Crystal  Space group  System  Functional  Average DOS within approximately ±0.4 eV of the Fermi level [states/eV per atom]
WIr3O8  Immm  bismuth dopant on an iridium site (site 1 of 2), 1-in-6 replacement  LAK  0.366